C20H19N (P-1) | r2SCAN + spin-orbit coupling | VB spin splitting: 0.00 meV | α (VB spin splitting): 0.00 eV Å | spin-splitting energy ΔE (CB): 0.00 meV | spin-splitting coefficient α for conduction electrons: 0.00 eV Å
SrCaCu2O4 (I4/mmm) | r2SCAN+U | nearest-neighbour bond length d(Cu–O): 1.94 Å | nearest-neighbour bond length d(Ca–O): 2.55 Å | nearest-neighbour bond length d(Sr–O): 2.55 Å
AlSe (P63mc) | r2SCAN+rVV10 | shear modulus: 18.5 GPa | tensile modulus: 46.2 GPa | transverse contraction ratio: 0.25 | calculated density: 3.52 g/cm³ | bulk modulus: 25.7 GPa | universal anisotropy index (5G_V/GR + KV/KR − 6): 3.6
NiSb2O6 (P321) | r2SCAN+U | ⟨q_Bader⟩(Ni): 1.37 e | ⟨q_Bader⟩(Sb): 3.11 e | ⟨q_Bader⟩(O): -1.27 e